First-principles data

GGA-PBEsol predicts that TaNiSi (#216) (+2% biaxial strain in the (001) plane) has a room-temperature resistivity of 61.2 μΩ-cm. GGA-PBEsol gives ordered HgSn$_{0.5}$Si$_{0.5}$As$_2$ (#82) an elastic stiffness constant C$_{44}$ of 36.53 GPa, a ν$_H$ of 0.306, a polycrystalline longitudinal elastic wave velocity v$_l$ of 3.765 km/s, a transverse sound velocity v$_t$ of the polycrystalline aggregate of 1.989 km/s and a Debye temperature from elastic constants of 223.7 K.